DFT results

tetragonal Cu2InGaS4 in I-4, no. 82 by WC (remark: doubtful: it includes the strain energy of another functional's geometry) → energy relative to the composition-weighted average of CuGaS2 and CuInS2 in their I-42d forms 3.667 meV per atom